{"formula": "TiSnTe4", "sg": "P3m1", "xc": "HSE06+D3(BJ)", "theoretical band gap [eV]": 0.00}